First-principles data

* YScTa2O8 (P2), +1% biaxial strain in the (001) plane: DFT-LDA calculated minimum vertical band gap 4.096 eV